- amorphous InGaZnO4, O atom (bonded to 2 In, 1 Ga and 1 Zn at 1.89 to 2.22 Å), sample 7, generated by quenching, no defect introduced: HSE06 on r2SCAN geometries (remark: such values missed their lab check; a learned potential made the glass) oxygen-17 quadrupolar coupling C_Q -3.61 MHz
- amorphous indium-zinc oxide (1:5 In:Zn), O atom (bonded to 1 In and 3 Zn; 3.82 Å from the defect) at an O vacancy holding one H (charge +1; as H on metal; the missing O was bonded to 1 In and 3 Zn; nearest metals Zn at 1.9 Å, Zn at 2.0 Å, In at 2.4 Å, Zn at 2.8 Å and Zn at 3.1 Å): r2SCAN meta-GGA (remark: such values missed their lab check; a learned potential made the glass) oxygen-17 quadrupolar coupling C_Q -2.61 MHz, EFG asymmetry parameter η 0.29
- amorphous In-Ga-Zn oxide (In:Ga:Zn = 1:1:2), O atom (bonded to 1 In, 1 Ga and 1 Zn; 3.21 Å from the defect) at interstitial H (charge -1; as H on metal; nearest metals In at 1.8 Å, In at 1.9 Å, Zn at 2.2 Å, Zn at 2.9 Å and Zn at 3.2 Å): HSE06 on r2SCAN geometries (remark: such values missed their lab check; a learned potential made the glass; usually not the lowest form at this charge; includes a lasting rearrangement of the glass) oxygen-17 quadrupolar coupling C_Q -3.67 MHz
- amorphous InGaZnO_x (In/Ga/Zn molar ratio 3/1/2), O atom (bonded to 2 In and 2 Zn; 3.30 Å from the defect) at an O vacancy (charge +2; the missing O was bonded to 1 In, 1 Ga and 2 Zn; nearest metals Zn at 2.0 Å, Zn at 2.3 Å, In at 2.6 Å, Ga at 2.6 Å and In at 3.3 Å): HSE06 on r2SCAN geometries (remark: such values missed their lab check; a learned potential made the glass; the sign means little, as η is near 1) oxygen-17 quadrupolar coupling C_Q 1.33 MHz
- amorphous InGaZnO_x (In/Ga/Zn molar ratio 1/3/2), O atom (bonded to 1 In, 1 Ga and 2 Zn at 1.86 to 2.27 Å), sample 4, generated by quenching, no defect introduced: r2SCAN with semicore states (remark: such values missed their lab check; a learned potential made the glass) oxygen-17 quadrupolar coupling C_Q -2.62 MHz
- amorphous In-Ga-Zn oxide (In:Ga:Zn = 5:1:3), O atom (bonded to 3 In and 1 Zn; to 3 In without the defect; 3.89 Å from the defect) at an O vacancy (charge +2; the missing O was bonded to 2 In, 1 Ga and 1 Zn; nearest metals In at 2.3 Å, In at 2.3 Å, Zn at 2.5 Å, Ga at 2.9 Å and In at 3.3 Å): HSE06 on r2SCAN geometries (remark: such values missed their lab check; a learned potential made the glass; the structure isn't a minimum in HSE06; includes a lasting rearrangement of the glass) oxygen-17 quadrupolar coupling C_Q -2.75 MHz
- amorphous indium-gallium oxide (3:1 In:Ga), O atom (bonded to 3 In and 1 Ga; 2.71 Å from the defect) at an O vacancy holding two H (charge 0; as two H on metals; the missing O was bonded to 3 In; nearest metals In at 1.9 Å, In at 2.1 Å, In at 2.1 Å, In at 3.7 Å and In at 3.7 Å): HSE06 on r2SCAN geometries (remark: such values missed their lab check; a learned potential made the glass) oxygen-17 quadrupolar coupling C_Q 2.68 MHz
- amorphous indium-zinc oxide (1:3 In:Zn), O atom (neighbours Zn at 1.95 Å (which has 3 O), Zn at 1.98 Å (4 O), Zn at 2.10 Å (3 O), In at 2.22 Å (6 O), Zn at 2.41 Å (4 O); 2.23 Å from the defect) at an O vacancy holding one H (charge -1; as H on metal; the missing O was bonded to 4 Zn; nearest metals Zn at 1.3 Å, Zn at 1.7 Å, Zn at 1.7 Å, Zn at 2.8 Å and In at 3.3 Å): LAK on r2SCAN geometries (remark: such values missed their lab check; a learned potential made the glass; it may ionize in a larger cell; metals trap two of the electrons, and in HSE06 such forms are almost never as stable as charge +1; includes a lasting rearrangement of the glass; the sign means little, as η is near 1) oxygen-17 quadrupolar coupling C_Q -1.90 MHz, EFG asymmetry parameter η 0.74